Task: estimate the PBEsol result for tantalum vanadium boride (TaVB₄) in No. 51 (remark: without LO-TO splitting).
Answer: highest Γ-point phonon frequency 949 1/cm